ZnHfO3 (R-3c), compare: mixture by LDA against the same mixture relaxed again → LDA decomposition energy (compound minus competing-phase mixture) 105 meV atom⁻¹